First-principles data

We ran r2SCAN on Ba3Sr2Pd2 (C2/m, no. 12) and found that its volume per atom is 42.3 Å^3/atom.
When Ti2FePdBi2 (I-42d) is calculated with r2SCAN, the bulk modulus B_0 is 92 GPa.